thermal ALD of Co on Co(0001) from Co(CO)3(NO), then NH3, doses: 10 Pa for 2 s then 100 Pa for 10 s, with 5 s purges / a mean-field microkinetic model on RPBE//rev-vdW-DF2 (worse than guessing on published processes) (remark: this model missed its lab check; the model has no sink for the precursor's carbon, so any that stays limits growth; no growth of Co; that may be false, as this functional puts deposition too far uphill) / net Co growth per cycle at 100 °C 0.00 atoms/nm² / net Co growth per cycle at 200 °C 0.020 atoms/nm² / net Co growth per cycle at 300 °C 0.030 atoms/nm² / net Co growth per cycle at 400 °C 0.050 atoms/nm²
Co(CO)₃(NO)/SiCl₄/H₂ thermal ALD of CoSi (dosed in that order) on Co/Si-terminated CoSi(100), doses: 10 Pa for 2 s then 100 Pa for 10 s then 100 Pa for 10 s, with 5 s purges / a mean-field microkinetic model on r2SCAN+rVV10//rev-vdW-DF2 (worse than guessing on published processes) (remark: this model missed its lab check; growth from the precursor alone may be false; the model has no sink for the precursor's carbon, so any that stays limits growth; saturation is unsure, as dense layers rebuild the surface; the slab's lower magnetic state isn't used; no growth of CoSi, with solid SiO2 favoured; that may be false, as this functional puts deposition too far uphill) / net Co growth per cycle at 100 °C 0.00 atoms/nm² / net Si growth per cycle at 100 °C 0.00 atoms/nm²
CoSi₂ ALD (thermal, substrate: Si-terminated CoSi₂(111), pulse 1: Co(acetylacetonate)2, pulse 2: SiH₂Cl₂), doses: 10 Pa for 2 s then 100 Pa for 10 s, with 5 s purges, acac: acetylacetonate / a mean-field microkinetic model on r2SCAN+rVV10//rev-vdW-DF2 (worse than guessing on published processes) (remark: this model missed its lab check; growth from the precursor alone may be false; the model has no sink for the precursor's carbon, so any that stays limits growth; the precursor may be bound too weakly, as this method favours another spin; saturation is unsure, as dense layers rebuild the surface; no growth of CoSi2, with solid SiO2 favoured; that may be false, as this functional puts deposition too far uphill; not yet steady) / net Co growth per cycle at 400 °C 0.00 atoms/nm² / net Si growth per cycle at 400 °C 0.00 atoms/nm²